First-principles data

potassium uranium tungsten oxide (K2UWO6) (space group I4/mmm)
functional: r2SCAN+U
mn* parallel to the (001) plane: 3.8 mₑ
conduction-band effective mass along c: 1.6 mₑ

SrSn2Cl6·5H2O (space group C2/c)
functional: r2SCAN+rVV10
ΔEf: -1.36 eV/atom